Simulation summary

Compound; Symmetry; experiment; Theory; Remark; Result
PdH2TeO6; P1; -; HSE06 hybrid DFT; -; calculated min. direct gap 3.46 eV
Nd2Se3; Fddd; Nd2Se3 (I-43d): band gap = 1.6 eV; r2SCAN meta-GGA; 4f levels left out; calculated min. direct gap 1.80 eV
HgInGaS4; I-4; HgInGaS4 (phase not stated): band gap = 2.41 eV (hexagonal); HSE06+D3; -; "calculated min. direct gap 2.45 eV; calculated fundamental gap including spin–orbit effects 2.42 eV; ρ 5.17 g/cm3; E_hull (compound itself excluded from the hull) 31 meV atom⁻¹"
Si3N4; C2/m; Si3N4 (c (cubic), Fd-3m): band gap = 4.8 eV; HSE06 hybrid DFT; -; calculated min. direct gap 4.73 eV